Calculated properties

HSE predicts that an O vacancy near the HfO2/Ga-terminated GaAs(001) interface (0.4 Å into the amorphous HfO2 from interface 2, the lower cation-terminated (001) face of GaAs against HfO2, at a site bonded to 2 Ga + 1 Hf) (remark: one site in one model; one charge is only metastable; this method missed its lab check) has an ε(-1/-2) − E_VBM, GaAs of 1.61 eV, a distance below the GaAs CBM of the Fermi level at which charge states -1 and -2 have equal formation energy of -0.36 eV, a defect level (-1/-2) above EV of a-HfO2 of 3.81 eV and an E_CBM(a-HfO2) − ε(-1/-2) of 1.75 eV.